DFT results

* BaLa2CoS5 [I4/mcm, tetragonal]: PBE maximum on-site magnetic moment 2.01 Bohr magnetons, spontaneous magnetization 0.00 T, FM stabilisation energy against the most favourable competing order -18 meV per magnetic atom
* NiMn4O8 [R-3m]: r2SCAN+rVV10 maximum on-site magnetic moment 4.05 Bohr magnetons, spontaneous magnetization 0.49 T, FM stabilisation energy against the most favourable competing order -73 meV per magnetic atom